DFT results

HSE06 hybrid DFT run on Ti3O11As2 (C2/c, No. 15), neutral O-site vacancy (VO), oxygen-rich environment finished: defect formation energy = 1.87 eV
r2SCAN meta-GGA run on Fe35Ga2Al7Si26 (iron gallium aluminum silicide) (R-3, No. 148), neutral Fe-site vacancy (VFe), iron-rich environment finished: defect formation energy = 0.89 eV
r2SCAN meta-GGA run on Ti9Ni7Ge8 (Pm), neutral Ti vacancy, Ti-rich finished: defect formation energy = 0.67 eV
r2SCAN meta-GGA run on Ti6Ni17Si7 (titanium nickel silicide) (I4mm, No. 107), neutral Ni-site vacancy (VNi), nickel-rich environment finished: defect formation energy = -0.11 eV
r2SCAN meta-GGA run on BiAlB2O6 (R-3c, No. 167), neutral O-site vacancy (VO), oxygen-rich environment finished: defect formation energy = 6.13 eV
r2SCAN meta-GGA run on Y-Rh-Sn compound Y4RhSn4 (C2/m, No. 12), neutral Sn-site vacancy (VSn), tin-rich environment finished: defect formation energy = 2.29 eV
HSE06 hybrid DFT run on Ca2InTaO6 (calcium indium tantalum oxide) (P2_1/c, No. 14), neutral O-site vacancy (VO), oxygen-rich environment finished: defect formation energy = 5.09 eV
r2SCAN+rVV10 run on Cu5In17Se28 (copper indium selenide) (P1, No. 1), neutral Cu-site vacancy (VCu), copper-rich environment finished: defect formation energy = -0.22 eV
r2SCAN meta-GGA run on TaNbC (tantalum niobium carbide) (P2_1/m, No. 11), neutral C-site vacancy (VC), carbon-rich environment finished: defect formation energy = 3.37 eV
r2SCAN meta-GGA run on CaV3O6 (calcium vanadium oxide) (P4_2/nmc, No. 137), neutral O-site vacancy (v_O), oxygen-rich environment finished: defect formation energy = 4.91 eV
r2SCAN meta-GGA run on Al3Y8AsO19 (P2_1, No. 4), neutral O-site vacancy (VO), oxygen-rich environment finished: defect formation energy = 2.90 eV
r2SCAN meta-GGA run on Mn10Si9BN20 (I-4, No. 82), neutral N-site vacancy (VN), nitrogen-rich environment finished: defect formation energy = 1.91 eV
r2SCAN meta-GGA run on Ag3Ge5P6 (I-43m, No. 217), neutral Ag-site vacancy (VAg), silver-rich environment finished: defect formation energy = 1.03 eV
r2SCAN meta-GGA run on AlCuGeSiP4 (Pc, No. 7), neutral Cu-site vacancy (VCu), copper-rich environment finished: defect formation energy = 1.49 eV
r2SCAN meta-GGA run on La2AlN3 (lanthanum aluminum nitride) (C2/c, No. 15), neutral N-site vacancy (VN), nitrogen-rich environment finished: defect formation energy = 3.64 eV
r2SCAN meta-GGA run on Zr6Al4N3 (Cmcm), neutral Al vacancy, Al-rich finished: defect formation energy = 0.06 eV